{"formula": "LaCu3Al2", "sg": "Cmmm", "xc": "r2SCAN", "intrinsic resistivity at 300 K [μΩ cm]": 16}